surface reaction CCHCCHCH(C)O_ads → CCHCCCH(C)O_ads + H_ads on single-crystal Ru(101̄5) by harmonic transition-state theory on rev-vdW-DF2 (remark: this method missed its lab check on barriers) → log10 of the forward rate constant in s⁻¹ at 200 °C 6.4, log10 of the forward rate constant in s⁻¹ at 300 °C 7.8, log10 of the forward rate constant in s⁻¹ at 400 °C 8.7, log₁₀(k_−1/s⁻¹), reverse step, per site with θ = 1 for each reacting adsorbate, T = 300 °C 6.4